Computed values

Calculations on the reaction O-Zr(C5H5)(NMe2)2* + H2O + H2O → O-Zr(C5H5)(NMe2)(OH)* + HNMe2 + H2O (co-reactant's ligand exchange; following O-H* + ZrCp(NMe2)3 → O-Zr(C5H5)(NMe2)2* + HNMe2; the grafted Zr is bonded to one O of the surface) on silanol-terminated SiO₂(101) in the α-cristobalite structure, α_OH = 4.9 OH/nm² (single silanols only) (1.63 nm² cell) with r²SCAN+rVV10 yield a TS distance between the H and O atoms that become bonded of 1.47 Å, a TS distance between the H and N atoms that become bonded of 1.41 Å, a TS distance between the Zr and O atoms that become bonded of 2.30 Å, a TS bond length of the shorter of the two O–H bonds that are cleaved of 1.04 Å, a transition-state interatomic distance of the O–H bond broken in the reaction, larger of two values of 1.12 Å and a R(Zr-N) in the transition-state geometry, bond broken of 2.19 Å.
Calculations on the reaction C3H9OSi* + H* → C3H10OSi at a full inhibitor layer of methoxytrimethylsilane (bound by SiMe3(OMe) + H* → SiC3H9* + CH4O; 2.5 per nm²) on amorphous HfO2 with 6.7 OH per nm² (1.19 nm² cell) with r²SCAN+rVV10 (remark: one patch of a glass that a learned potential made) yield a H–O separation at the saddle point for the bond that forms of 1.11 Å, an O–H separation at the saddle point for the bond that breaks of 1.35 Å, an O–Hf separation at the saddle point for the bond that breaks of 2.19 Å, a lower bound on the imaginary frequency along the reaction coordinate at the transition state of 368 cm^-1 and a ZPE correction to E_a of -0.09 eV.
Calculations on the reaction OH* + aniline → NHPh* + H2O (surface group's replacement) on bixbyite In₂O₃(111) with a bridging hydroxyl coverage of 3.4 OH/nm² (1.78 nm² cell) with r²SCAN+rVV10 yield a TS distance between the H and O atoms that become bonded of 1.22 Å, a TS distance between the In and N atoms that become bonded of 2.25 Å, a R(N-H) in the transition-state geometry, bond broken of 1.27 Å, a TS bond length of the shorter of the two In–O bonds that are cleaved of 2.16 Å, a transition-state interatomic distance of the In–O bond broken in the reaction, larger of two values of 3.70 Å and a lower-bound estimate of the transition structure's imaginary frequency of 463 cm^-1.
Calculations on the reaction MoOCl3* + H2 → MoHCl3(OH)* on amorphous Al2O3 with 7.2 OH per nm², carrying the product of O-H* + MoOCl4 → O-MoOCl3* + HCl (1.11 nm² cell) with r²SCAN+rVV10 (remark: one patch of a glass that a learned potential made; the slab has a lower form) yield a H–O separation at the saddle point for the bond that forms of 1.15 Å, a Mo–H separation at the saddle point for the bond that forms of 1.87 Å, a H-H separation in the transition state, bond broken in the reaction of 1.22 Å and a lower bound on the imaginary frequency along the reaction coordinate at the transition state of 1342 cm^-1.
Calculations on the reaction RuO3(OH)* + H2 → RuHO3* + H2O on hydroxylated monoclinic ZrO2(-111), with 4.5 bridging OH per nm², carrying the product of O-H* + RuO4 → O-RuO3(OH)* (1.33 nm² cell) with r²SCAN+rVV10 yield a H–O separation at the saddle point for the bond that forms of 1.41 Å, a Ru–H separation at the saddle point for the bond that forms of 2.02 Å, a H-H separation in the transition state, bond broken in the reaction of 0.85 Å and a lower bound on the imaginary frequency along the reaction coordinate at the transition state of 363 cm^-1.
With r²SCAN+rVV10, we obtain for the reaction O-H* + RuO4 → O-RuO3(OH)* on wurtzite ZnO(0001) surface hydroxylated with 5.6 OH/nm² at bridging sites (1.08 nm² cell) (remark: the polar slab has an unscreened field) a H–O separation at the saddle point for the bond that forms of 1.21 Å, a Ru–O separation at the saddle point for the bond that forms of 1.80 Å, an O–H separation at the saddle point for the bond that breaks of 1.21 Å, a lower bound on the imaginary frequency along the reaction coordinate at the transition state of 425 cm^-1 and a zero-point correction to the TS energy referenced to the separated reactants of -0.05 eV.
With r²SCAN+rVV10, we obtain for the reaction OH* + EtSH → SEt* + H2O (surface group's replacement) on hydroxylated anatase TiO₂(001) with 4.7 terminal OH/nm² (1.28 nm² cell) a TS distance between the H and O atoms that become bonded of 1.31 Å, a TS distance between the Ti and S atoms that become bonded of 2.49 Å, a R(S-H) in the transition-state geometry, bond broken of 1.56 Å, a R(Ti-O) in the transition-state geometry, bond broken of 2.41 Å and a lower-bound estimate of the transition structure's imaginary frequency of 745 cm^-1.
With r²SCAN+rVV10, we obtain for the reaction N-H* + Hf(OtBu)4 → N-Hf(OtBu)3* + tBuOH (first ligand exchange) on β-Si3N4(0001) with 6.0 NH2 and 6.0 NH per nm² (1.50 nm² cell) a TS distance between the H and O atoms that become bonded of 1.19 Å, a TS distance between the Hf and N atoms that become bonded of 2.26 Å, a R(N-H) in the transition-state geometry, bond broken of 1.35 Å, a R(Hf-O) in the transition-state geometry, bond broken of 2.26 Å and a lower-bound estimate of the transition structure's imaginary frequency of 1065 cm^-1.